According to r2SCAN, Mg₃BN₃ (#194) has an ε∞ of 3.84, a frequency of the lowest-lying optical mode of 53 1/cm, a highest zone-centre vibrational frequency including the LO shift of 1848 1/cm and a dielectric factor 1/ε∞ − 1/ε0 in the Fröhlich coupling of 0.146.
At the r2SCAN level, Ca₂Y₃Ge₃ (#193) shows a largest site-resolved magnetic moment of 0.08 Bohr magnetons, a μ_0M_s of 0.05 T and a spin polarization ratio at the Fermi energy (absolute value) of 38 %.
At the r2SCAN level, CuC₄N₃ (#46) (remark: without LO-TO splitting) shows a top zone-centre optical mode of 2291 1/cm.
At the r2SCAN level, Ga₂Si₅N₈ (#6) shows a net spin moment of 0.00 μ_B/atom.
According to PBEsol, L12 LaPd₃ (#221) has an ω_log of 12.5 meV and a twice the first moment of the Eliashberg function α²F(ω) of 22 meV².
At the r2SCAN level, CsUTaO6 (Pnma) (temperature: 300) shows a highest principal lattice thermal conductivity (LTC) at 300 K from an r2SCAN phonon BTE calculation of 1.40 W/m·K, a mean κ_lat at 300 K with no phonon–isotope scattering (r2SCAN phonon BTE) of 1.37 W/m·K, a r2SCAN BTE 4ph share of heat-carrying phonon scattering at T = 300 K of 13 % and a thermal-conductivity-weighted median phonon mean free path at 300 K from r2SCAN BTE calculations of 3.5 nm.
According to r2SCAN, Sr₂PdC₃ (#164) has a ΔEf of -0.26 eV atom⁻¹.
At the r2SCAN with spin-orbit coupling level, Cs₂TlAsI₆ (#148) shows a r2SCAN VBM valley splitting of 0.000 meV.
According to r2SCAN+rVV10, Ba₃Mg₂Au₂Te₂ (#166) (wavelength: 450, thickness: 10) has a b* component in CIE L*a*b* color space of 3, a C* (CIE L*C*h) of 14, a solar absorptance αs (flat surface) of 56 %, a luminous transmittance T_lum at a film thickness of 10 nm of 40 % and a width of the photon-energy range with indefinite permittivity of 0.21 eV.
At the r2SCAN level, ThNiRhH (P-6m2) (remark: the magnetic order is undecided) shows a largest site-resolved magnetic moment of 0.54 Bohr magnetons, a μ_0M_s of 0.00 T, a spin polarization ratio at the Fermi energy (absolute value) of 0.0 % and a FM stabilisation energy against the most favourable competing order of -1 meV per magnetic atom.
According to r2SCAN, of the electrons alone, at long wavelengths, ordered In₀.₅Ga₁.₅Se₃ (#1) has a refraction index of 2.583 and an optical anisotropy Δn of 0.090.
According to r2SCAN, NaMgSb (#129) has a conduction-band density of states effective mass of 1.12 m_e, an effective electron mass mn* in the direction of lowest mass of 0.45 m_e, a heaviest principal electron mass of 0.49 m_e, a splitting between the lowest and next conduction bands at the conduction band minimum of 0.24 eV, a valence-band DOS effective mass of 2.68 m_e and a minimum eigenvalue of the hole effective-mass tensor of 0.35 m_e.
According to LDA, Sr₂Pt (#62) has a net spin moment of 0.00 μ_B/atom.
According to r2SCAN+rVV10, Cs₂K₈U₅O₂₀ (#87) has a ΔEf of -2.86 eV atom⁻¹.
At the r2SCAN level, TlLa2F7 (Immm) shows a ΔEf of -3.88 eV atom⁻¹.
At the r2SCAN level, CaCu₄Be (#187) shows a ΔEf of -0.08 eV atom⁻¹.